Calculated properties

According to DD-RSH-CAM, a carbon atom occupying a gallium lattice site in GaSb-I has a distance from the C atom to its nearest neighbour, Sb (charge +1) of 2.31 Å, a displacement of the C atom from the lattice site (charge +1) of 0.04 Å, a distance from the C atom to its nearest neighbour, Sb (charge 0) of 2.32 Å, a displacement of the C atom from the lattice site (charge 0) of 0.05 Å, a distance from the C atom to its nearest neighbour, Sb (charge -1) of 2.32 Å and a displacement of the C atom from the lattice site (charge -1) of 0.10 Å.